Computed values

According to r²SCAN with HSE06 band edges, an As interstitial defect (As(i)) in hafnium oxide (Pca2_1, No. 29) (remark: a lower state may be missing; such peaks were too low in GaN) has a luminescence band maximum for radiative capture of a hole by the defect with charge -1 of 1.93 eV.
According to r²SCAN+rVV10//rev-vdW-DF2, Al(N(CH3)2)3Cl* → Al(N(CH3)2)2Cl* + N(CH3)2* on the Al-terminated RuAl(100) surface (remark: this method puts whole depositions too far uphill) has a ΔE of reaction with adsorbates at infinite separation of -0.02 eV.
At the rev-vdW-DF2 level, an ordered monolayer of the phosphonic acid C4H11O3P (R-PO(OH)2 → RPO3H* + ½ H2, R = butyl) on bare Cu(100) (3.94 molecules per nm², 1 per cell) (remark: not checked against measurements) shows a monolayer formation energy per molecule from the uncoated substrate and the vapor (negative values favorable) of -1.89 eV, an energy change per unit area on reaction of the gas with the uncoated surface (negative if energy is released) of -7.4 eV/nm² and a work function of the surface without the monolayer of 4.82 eV.
According to PBEsol, an SnS-type monolayer of GeS (in a form with no polar shift, on its own relaxed lattice) (remark: not checked against measurements) has an energy difference ΔE relative to the polar phase of 40.21 meV per 4-atom cell.
According to r²SCAN+rVV10, the removal of one surface atom as SiF(g) on (2×1)-reconstructed Si(100) with OH/H-capped dimers (one of each per dimer, every OH on the same side of the row) after OH→F exchange of 3.4 per nm² (1.18 nm² surface cell) (remark: not checked against measurements; an upper bound) has an energy cost of removal at the easiest site found, with any ligands abstracted from the surface of 6.25 eV.
At the r2SCAN level, nickel monosilicide (Pnma, No. 62) (structure type MnP, lattice parameters b < a < c, loaded normal to (100) under uniaxial strain conditions, zero lateral strain) (remark: not well converged with the k-mesh, so an early peak may not be real) shows a true stress in tension at 18% strain of 28.4 GPa, a true stress in tension at 21% strain of 28.9 GPa, a true stress in tension at 24% strain of 28.5 GPa and a true stress in tension at 27% strain of 26.7 GPa.
According to r2SCAN, a Ga atom (bonded to 4 O; 3.05 Å from the defect) at interstitial H (charge +1; as a hydroxyl; nearest metals In at 2.4 Å, In at 2.6 Å, Ga at 2.9 Å, In at 3.0 Å and Ga at 3.1 Å) in amorphous form of InGaZnO4 (remark: not checked against measurements; a learned potential made the glass; without the cell's charged background, about 0.2 eV higher per unit of positive charge; with the core hole its sign may differ) has an initial-state Ga 1s core-level shift (CLS) from the mean Ga binding energy in the defect-free film of 0.28 eV and a ΔEB(Ga 1s, initial state) with respect to the same site in the defect-free cell of 0.13 eV.
At the r2SCAN level, CaSn (Cmcm) (r2SCAN structure, axes c < a < b) shows a ⟨vF⟩ of 5.47 ×10⁵ m/s.